First-principles data

amorphous mixed oxide of indium, gallium and zinc in the atomic proportions 2:3:1, O atom (bonded to 3 In and 1 Zn; to 2 In and 1 Ga without the defect; 2.79 Å from the defect) at interstitial H (charge -1; as a hydroxyl; nearest metals In at 2.6 Å, Ga at 2.6 Å, In at 2.7 Å, Ga at 2.8 Å and In at 2.8 Å) by LAK on r2SCAN geometries (remark: such values missed their lab check; a learned potential made the glass; metals trap two of the electrons, and in HSE06 such forms are almost never as stable as charge +1; includes a lasting rearrangement of the glass) -> quadrupole coupling C_Q of ¹⁷O -3.36 MHz
amorphous In-Zn-O with In:Zn = 5:1, O atom (bonded to 4 In; 3.41 Å from the defect) at interstitial H (charge -1; as a hydroxyl; nearest metals Zn at 2.5 Å, In at 2.6 Å, In at 2.6 Å, In at 2.7 Å and In at 3.1 Å) by r2SCAN meta-GGA (remark: such values missed their lab check; a learned potential made the glass; it may ionize in a larger cell; metals trap two of the electrons, and in HSE06 such forms are almost never as stable as charge +1; includes a lasting rearrangement of the glass) -> quadrupole coupling C_Q of ¹⁷O -1.66 MHz, field-gradient asymmetry η 0.73
a-InGaZnO₄ (cooling rate 3 K/ps), O atom (bonded to 2 In and 1 Ga; 2.74 Å from the defect) at an O vacancy holding one H (charge +1; as H on metal; the missing O was bonded to 2 In and 2 Zn; nearest metals Zn at 1.9 Å, In at 2.0 Å, Zn at 2.3 Å, In at 2.4 Å and Ga at 3.4 Å) by LAK on r2SCAN geometries (remark: such values missed their lab check; a learned potential made the glass; the sign means little, as η is near 1) -> quadrupole coupling C_Q of ¹⁷O 3.14 MHz
amorphous In-Ga-O with In:Ga = 1:5, O atom (bonded to 1 In and 2 Ga at 1.84 to 2.23 Å), defect-free, quenched sample 8 by r2SCAN with semicore states (remark: such values missed their lab check; a learned potential made the glass) -> quadrupole coupling C_Q of ¹⁷O 6.40 MHz
amorphous In-Zn-O with In:Zn = 2:1, O atom (bonded to 4 In at 2.05 to 2.23 Å), defect-free, quenched sample 5 by LAK on r2SCAN geometries (remark: such values missed their lab check; a learned potential made the glass) -> quadrupole coupling C_Q of ¹⁷O -1.78 MHz
amorphous mixed oxide of indium, gallium and zinc in the atomic proportions 1:1:4, O atom (bonded to 1 In and 3 Zn at 1.90 to 2.34 Å), defect-free, quenched sample 5 by LAK on r2SCAN geometries (remark: such values missed their lab check; a learned potential made the glass; the sign means little, as η is near 1) -> quadrupole coupling C_Q of ¹⁷O 3.51 MHz
amorphous mixed oxide of indium, gallium and zinc in the atomic proportions 1:4:1, O atom (bonded to 3 Ga; 3.21 Å from the defect) at an O vacancy holding two H (charge 0; as two H on metals; the missing O was bonded to 1 In, 1 Ga and 2 Zn; nearest metals Zn at 1.9 Å, Zn at 2.0 Å, In at 2.2 Å, Ga at 2.3 Å and Ga at 3.6 Å) by r2SCAN meta-GGA (remark: such values missed their lab check; a learned potential made the glass; includes a lasting rearrangement of the glass) -> quadrupole coupling C_Q of ¹⁷O 4.04 MHz, field-gradient asymmetry η 0.40
amorphous mixed oxide of indium, gallium and zinc in the atomic proportions 1:3:6, O atom (bonded to 1 In and 3 Zn; 3.61 Å from the defect) at an O vacancy (charge 0; the missing O was bonded to 1 Ga and 3 Zn; nearest metals Ga at 1.4 Å, Zn at 1.7 Å, Zn at 1.8 Å, Zn at 2.5 Å and Zn at 3.5 Å) by LAK on r2SCAN geometries (remark: such values missed their lab check; a learned potential made the glass) -> quadrupole coupling C_Q of ¹⁷O -2.63 MHz
amorphous In-Zn-O with In:Zn = 1:1, O atom (bonded to 3 In and 1 Zn at 2.00 to 2.25 Å), defect-free, quenched sample 5 by r2SCAN with semicore states (remark: such values missed their lab check; a learned potential made the glass) -> quadrupole coupling C_Q of ¹⁷O -2.68 MHz
amorphous mixed oxide of indium, gallium and zinc in the atomic proportions 2:1:3, O atom (bonded to 4 Zn; 2.92 Å from the defect) at an O vacancy (charge +2; the missing O was bonded to 1 In, 1 Ga and 2 Zn; nearest metals Zn at 2.1 Å, Zn at 2.3 Å, In at 2.4 Å, Ga at 2.4 Å and Zn at 3.3 Å) by HSE06 on r2SCAN geometries (remark: such values missed their lab check; a learned potential made the glass) -> quadrupole coupling C_Q of ¹⁷O -2.77 MHz
amorphous In-Ga-O with In:Ga = 1:2, O atom (bonded to 1 In and 3 Ga; 3.00 Å from the defect) at interstitial H (charge +1; as a hydroxyl; nearest metals Ga at 2.4 Å, In at 2.8 Å, Ga at 2.8 Å, In at 3.0 Å and Ga at 3.1 Å) by r2SCAN meta-GGA (remark: such values missed their lab check; a learned potential made the glass) -> quadrupole coupling C_Q of ¹⁷O 3.11 MHz, field-gradient asymmetry η 0.48
amorphous mixed oxide of indium, gallium and zinc in the atomic proportions 2:1:1, O atom (bonded to 3 In and 1 Ga; 2.96 Å from the defect) at an O vacancy (charge 0; the missing O was bonded to 1 In, 2 Ga and 1 Zn; nearest metals Ga at 1.6 Å, Ga at 1.6 Å, In at 2.2 Å, Zn at 2.4 Å and In at 3.7 Å) by LAK on r2SCAN geometries (remark: such values missed their lab check; a learned potential made the glass) -> quadrupole coupling C_Q of ¹⁷O -1.34 MHz
amorphous Ga-Zn oxide (Ga:Zn = 1:1), O atom (bonded to 1 Ga and 3 Zn; 3.23 Å from the defect) at an O vacancy holding one H (charge +1; as H on metal; the missing O was bonded to 1 Ga and 2 Zn; nearest metals Zn at 1.7 Å, Zn at 2.0 Å, Ga at 2.9 Å, Ga at 3.0 Å and Ga at 3.4 Å) by r2SCAN meta-GGA (remark: such values missed their lab check; a learned potential made the glass) -> quadrupole coupling C_Q of ¹⁷O 2.13 MHz, field-gradient asymmetry η 0.39
amorphous Ga-Zn-O with Ga:Zn = 1:5, O atom (bonded to 4 Zn; 2.76 Å from the defect) at interstitial H (charge -1; as H on metal; nearest metals Zn at 1.7 Å, Ga at 1.8 Å, Zn at 2.2 Å, Zn at 3.0 Å and Zn at 3.1 Å) by r2SCAN meta-GGA (remark: such values missed their lab check; a learned potential made the glass; usually not the lowest form at this charge) -> quadrupole coupling C_Q of ¹⁷O -2.07 MHz, field-gradient asymmetry η 0.06
amorphous mixed oxide of indium, gallium and zinc in the atomic proportions 3:2:1, O atom (bonded to 2 In and 2 Zn; 3.90 Å from the defect) at interstitial H (charge +1; as a hydroxyl; nearest metals Ga at 2.4 Å, Zn at 2.7 Å, In at 2.7 Å, Ga at 2.8 Å and In at 3.2 Å) by r2SCAN meta-GGA (remark: such values missed their lab check; a learned potential made the glass) -> quadrupole coupling C_Q of ¹⁷O -1.55 MHz, field-gradient asymmetry η 0.64
amorphous In-Ga-O with In:Ga = 1:1, O atom (bonded to 3 Ga; 3.24 Å from the defect) at an O vacancy holding one H (charge -1; as H on metal; the missing O was bonded to 3 In and 1 Ga; nearest metals In at 1.6 Å, Ga at 1.7 Å, In at 2.4 Å, In at 2.4 Å and Ga at 3.6 Å) by r2SCAN meta-GGA (remark: such values missed their lab check; a learned potential made the glass; metals trap two of the electrons, and in HSE06 such forms are almost never as stable as charge +1) -> quadrupole coupling C_Q of ¹⁷O 7.07 MHz, field-gradient asymmetry η 0.11
amorphous In-Ga-Zn oxide (In:Ga:Zn = 3:1:2), O atom (bonded to 2 In, 1 Ga and 1 Zn; 2.75 Å from the defect) at interstitial H (charge -1; as H on metal; nearest metals In at 1.8 Å, Zn at 2.0 Å, Ga at 2.7 Å, In at 2.8 Å and Zn at 2.9 Å) by r2SCAN meta-GGA (remark: such values missed their lab check; a learned potential made the glass; usually not the lowest form at this charge; includes a lasting rearrangement of the glass; the sign means little, as η is near 1) -> quadrupole coupling C_Q of ¹⁷O -2.29 MHz, field-gradient asymmetry η 0.95
amorphous In-Ga-O with In:Ga = 2:1, O atom (bonded to 2 In and 1 Ga; 3.91 Å from the defect) at an O vacancy holding one H (charge -1; as H on metal; the missing O was bonded to 2 In and 1 Ga; nearest metals Ga at 1.8 Å, In at 2.0 Å, In at 2.4 Å, In at 3.4 Å and In at 3.5 Å) by r2SCAN meta-GGA (remark: such values missed their lab check; a learned potential made the glass; it may ionize in a larger cell; metals trap two of the electrons, and in HSE06 such forms are almost never as stable as charge +1; includes a lasting rearrangement of the glass) -> quadrupole coupling C_Q of ¹⁷O 4.42 MHz, field-gradient asymmetry η 0.33
amorphous mixed oxide of indium, gallium and zinc in the atomic proportions 2:1:2, O atom (neighbours Ga at 1.85 Å (which has 4 O), Zn at 1.86 Å (3 O), Zn at 1.92 Å (4 O); 3.38 Å from the defect) at an O vacancy holding one H (charge +1; as H on metal; the missing O was bonded to 2 In and 1 Zn; nearest metals In at 2.1 Å, Zn at 2.5 Å, Zn at 2.6 Å, In at 2.7 Å and Zn at 3.2 Å) by r2SCAN meta-GGA (remark: such values missed their lab check; a learned potential made the glass) -> quadrupole coupling C_Q of ¹⁷O 4.46 MHz, field-gradient asymmetry η 0.34
amorphous Ga-Zn-O with Ga:Zn = 5:1, O atom (bonded to 3 Ga at 1.80 to 2.07 Å), defect-free, quenched sample 5 by LAK on r2SCAN geometries (remark: such values missed their lab check; a learned potential made the glass) -> quadrupole coupling C_Q of ¹⁷O 4.48 MHz
amorphous Ga-Zn-O with Ga:Zn = 2:1, O atom (neighbours Ga at 1.83 Å (which has 3 O), Ga at 1.84 Å (4 O), Zn at 2.05 Å (4 O); 2.84 Å from the defect) at interstitial H (charge -1; as H on metal; nearest metals Ga at 1.6 Å, Zn at 2.1 Å, Zn at 2.8 Å, Ga at 2.9 Å and Zn at 3.5 Å) by r2SCAN meta-GGA (remark: such values missed their lab check; a learned potential made the glass; usually not the lowest form at this charge; includes a lasting rearrangement of the glass; the sign means little, as η is near 1) -> quadrupole coupling C_Q of ¹⁷O 4.97 MHz, field-gradient asymmetry η 0.93
amorphous In-Zn-O with In:Zn = 1:5, O atom (bonded to 1 In and 3 Zn; 3.19 Å from the defect) at interstitial H (charge +1; as a hydroxyl; nearest metals Zn at 2.3 Å, Zn at 2.4 Å, Zn at 2.6 Å, Zn at 2.7 Å and Zn at 2.8 Å) by HSE06 on r2SCAN geometries (remark: such values missed their lab check; a learned potential made the glass; includes a lasting rearrangement of the glass) -> quadrupole coupling C_Q of ¹⁷O -0.76 MHz
amorphous In-Ga-Zn oxide (In:Ga:Zn = 4:1:1), O atom (bonded to 3 In and 2 Zn at 2.05 to 2.61 Å), defect-free, quenched sample 5 by LAK on r2SCAN geometries (remark: such values missed their lab check; a learned potential made the glass) -> quadrupole coupling C_Q of ¹⁷O -1.79 MHz
amorphous In-Ga-Zn oxide (In:Ga:Zn = 1:2:1), O atom (bonded to 1 In, 1 Ga and 1 Zn; 3.72 Å from the defect) at interstitial H (charge +1; as a hydroxyl; nearest metals Ga at 2.4 Å, Ga at 2.5 Å, Zn at 2.9 Å, In at 3.1 Å and Ga at 3.2 Å) by r2SCAN meta-GGA (remark: such values missed their lab check; a learned potential made the glass) -> quadrupole coupling C_Q of ¹⁷O 6.16 MHz, field-gradient asymmetry η 0.58